trigonal VMoSe$_{3}$S (P3m1, no. 156) by optB86b-vdW → density of states at the Fermi level 0.260 states/eV per atom, degree of spin polarisation around E$_{F}$ -25.67 %, largest local magnetic moment (spin contribution) 0.797 μ_B
monoclinic LiCu$_{4}$BiO$_{4}$ (C2, no. 5), -1.5% biaxial (001) strain at constant perpendicular cell length by DFT-PBEsol → mean nearest-neighbour (NN) spacing 1.877 angstrom, shortest center-to-vertex distance in the Li coordination polyhedron 1.947 angstrom, first-shell Li bond distance (max.) 2.035 angstrom
HfTiSe$_{2}$Te$_{2}$, sheet by HSE03 → theoretical E$_{gap}$ 0.00 eV
ZrSi3O8 (R3m), at 1 GPa by HSE06@PBE → theoretical direct band gap 6.136 eV
ScCl$_{3}$, sheet by PW91 → electron affinity (EA) 4.20 eV
tetragonal Y$_{2}$Co$_{2}$AlAs (P4mm, no. 99) by DFT-PBEsol (remark: doubtful: it includes the strain energy of another functional's geometry) → E$_{f}$ -0.64 eV per atom
rhombohedral Hf$_{2}$WMo$_{2}$C$_{5}$ (R$\bar{3}$m, no. 166), -3% biaxial (0001) strain at constant perpendicular cell length by DFT-PBE → N(E) within ~0.2 eV of E$_{F}$ 0.448 states/eV per atom
hexagonal HfWN$_{2}$ (P$\bar{6}$, no. 174), -2.25% biaxial (0001) strain at constant perpendicular cell length by PET-OMat-S (machine-learned potential) → strain-induced change in total energy 26.16 meV/atom, mean in-plane normal stress in the tension-positive convention -16.67 GPa
orthorhombic VW$_{3}$ (Cmmm, no. 65) by PBE+SOC → theoretical E$_{gap}$ 0.00 eV
WMo2 (P-3m1), +1% biaxial strain in the (0001) plane, other dimensions held by DFT-PBEsol → lowest Γ-point phonon frequency excluding acoustic modes (imaginary reported as negative) 172.5 cm^-1
tetragonal TaNbS$_{5}$ (I4mm, no. 107) by DFT-PBEsol → volumetric mass density 3.066 g/cm^3, mean nearest-neighbour (NN) spacing 2.311 angstrom, unit-cell edge length a 6.435 angstrom, unit-cell parameter c 11.36 angstrom, mean distance between the sulfur site and the 2 closest atoms 2.330 angstrom
tetragonal FePtCo$_{6}$ (P4/mmm, no. 123) by LAK (remark: doubtful: it includes the strain energy of another functional's geometry) → E$_{f}$ -0.02 eV per atom